With DFT-r2SCAN, we obtain for B20 RhGe (space group P2_13) a mean net atomic charge of Rh from Bader analysis of -0.43 e and a mean net atomic charge of Ge from Bader analysis of 0.43 e.

With DFT-r2SCAN, we obtain for orthorhombic BaIrZn3 (space group Imma) a mean net atomic charge of Ba from Bader analysis of 1.31 e, a mean net atomic charge of Ir from Bader analysis of -1.40 e and a mean net atomic charge of Zn from Bader analysis of 0.03 e.

Calculations on tetragonal CrMn2Fe (space group P4/mmm) with DFT-r2SCAN yield a mean net atomic charge of Cr from Bader analysis of 0.23 e, a mean net atomic charge of Mn from Bader analysis of 0.11 e and a mean net atomic charge of Fe from Bader analysis of -0.45 e.

Calculations on orthorhombic Ba2B2O5 (space group Immm) with DFT-r2SCAN yield a mean net atomic charge of Ba from Bader analysis of 1.63 e, a mean net atomic charge of B from Bader analysis of 2.41 e and a mean net atomic charge of O from Bader analysis of -1.62 e.

With r2SCAN+rVV10, we obtain for monoclinic Na3LaNd2S6 (space group C2/m) a mean net atomic charge of Na from Bader analysis of 0.87 e, a mean net atomic charge of La from Bader analysis of 1.90 e, a mean net atomic charge of Nd from Bader analysis of 1.95 e and a mean net atomic charge of S from Bader analysis of -1.40 e.

With r2SCAN+U+rVV10, we obtain for RbCuCl3 (space group Pbcn) a mean net atomic charge of Rb from Bader analysis of 0.88 e, a mean net atomic charge of Cu from Bader analysis of 1.01 e and a mean net atomic charge of Cl from Bader analysis of -0.63 e.

With DFT-r2SCAN, we obtain for cubic La12Ir6Sn (space group Im-3) a mean net atomic charge of La from Bader analysis of 1.10 e, a mean net atomic charge of Ir from Bader analysis of -1.77 e and a mean net atomic charge of Sn from Bader analysis of -1.97 e.

With DFT-r2SCAN, we obtain for hexagonal Fe4Pd5 (space group P6_3/mcm) a mean net atomic charge of Fe from Bader analysis of 0.63 e and a mean net atomic charge of Pd from Bader analysis of -0.51 e.

Calculations on triclinic Nb3V(PO4)6 (space group P1) with r2SCAN+U yield a mean net atomic charge of Nb from Bader analysis of 3.03 e, a mean net atomic charge of V from Bader analysis of 2.14 e, a mean net atomic charge of P from Bader analysis of 3.92 e and a mean net atomic charge of O from Bader analysis of -1.45 e.

With r2SCAN+rVV10, we obtain for orthorhombic Rb3SI (space group Pnma) a mean net atomic charge of Rb from Bader analysis of 0.78 e, a mean net atomic charge of S from Bader analysis of -1.52 e and a mean net atomic charge of I from Bader analysis of -0.83 e.

Calculations on orthorhombic Ba2In3Bi5 (space group Ibam) with r2SCAN+rVV10 yield a mean net atomic charge of Ba from Bader analysis of 1.32 e, a mean net atomic charge of In from Bader analysis of 0.08 e and a mean net atomic charge of Bi from Bader analysis of -0.58 e.

Calculations on monoclinic Y6RhTe5 (space group C2/m) with r2SCAN+rVV10 yield a mean net atomic charge of Y from Bader analysis of 1.68 e, a mean net atomic charge of Rh from Bader analysis of -2.88 e and a mean net atomic charge of Te from Bader analysis of -1.44 e.

With DFT-r2SCAN, we obtain for hexagonal BaSr2Y6O12 (space group P-6) a mean net atomic charge of Ba from Bader analysis of 1.54 e, a mean net atomic charge of Sr from Bader analysis of 1.55 e, a mean net atomic charge of Y from Bader analysis of 2.19 e and a mean net atomic charge of O from Bader analysis of -1.48 e.

With DFT-r2SCAN, we obtain for monoclinic Y2TaC2 (space group C2/c) a mean net atomic charge of Y from Bader analysis of 1.60 e, a mean net atomic charge of Ta from Bader analysis of 1.04 e and a mean net atomic charge of C from Bader analysis of -2.12 e.

Calculations on hexagonal KGeAs (space group P6_3mc) with r2SCAN+rVV10 yield a mean net atomic charge of K from Bader analysis of 0.74 e, a mean net atomic charge of Ge from Bader analysis of 0.03 e and a mean net atomic charge of As from Bader analysis of -0.77 e.

Calculations on monoclinic Bi2ZnO4 (space group C2/m) with DFT-r2SCAN yield a mean net atomic charge of Bi from Bader analysis of 1.84 e, a mean net atomic charge of Zn from Bader analysis of 1.34 e and a mean net atomic charge of O from Bader analysis of -1.25 e.

With DFT-r2SCAN, we obtain for trigonal Y2O2S a mean net atomic charge of Y from Bader analysis of 2.16 e, a mean net atomic charge of O from Bader analysis of -1.44 e and a mean net atomic charge of S from Bader analysis of -1.44 e.

With DFT-r2SCAN, we obtain for orthorhombic ZrNb14W (space group Cmmm) a mean net atomic charge of Zr from Bader analysis of 0.85 e, a mean net atomic charge of Nb from Bader analysis of 0.02 e and a mean net atomic charge of W from Bader analysis of -1.12 e.

With DFT-r2SCAN, we obtain for Y4GaC2S (space group P-6m2) a mean net atomic charge of Y from Bader analysis of 1.80 e, a mean net atomic charge of Ga from Bader analysis of -1.15 e, a mean net atomic charge of C from Bader analysis of -2.30 e and a mean net atomic charge of S from Bader analysis of -1.46 e.

Calculations on hexagonal Zr3Ti3NiSb2 (space group P-62m) with DFT-r2SCAN yield a mean net atomic charge of Zr from Bader analysis of 1.11 e, a mean net atomic charge of Ti from Bader analysis of 0.94 e, a mean net atomic charge of Ni from Bader analysis of -2.35 e and a mean net atomic charge of Sb from Bader analysis of -1.89 e.

Calculations on trigonal CsSmMo2O8 (space group P-3m1) with DFT-r2SCAN yield a mean net atomic charge of Cs from Bader analysis of 0.91 e, a mean net atomic charge of Sm from Bader analysis of 2.33 e, a mean net atomic charge of Mo from Bader analysis of 2.73 e and a mean net atomic charge of O from Bader analysis of -1.09 e.

With DFT-r2SCAN, we obtain for monoclinic Hf3Zr2Rh2 (space group C2/m) a mean net atomic charge of Hf from Bader analysis of 0.87 e, a mean net atomic charge of Zr from Bader analysis of 0.97 e and a mean net atomic charge of Rh from Bader analysis of -2.28 e.

Calculations on monoclinic PbHfBr6 (space group C2/m) with r2SCAN+rVV10 yield a mean net atomic charge of Pb from Bader analysis of 1.25 e, a mean net atomic charge of Hf from Bader analysis of 2.31 e and a mean net atomic charge of Br from Bader analysis of -0.59 e.

With DFT-r2SCAN, we obtain for Sr2RhPtN (space group P4/mmm) a mean net atomic charge of Sr from Bader analysis of 1.41 e, a mean net atomic charge of Rh from Bader analysis of -0.10 e, a mean net atomic charge of Pt from Bader analysis of -1.43 e and a mean net atomic charge of N from Bader analysis of -1.30 e.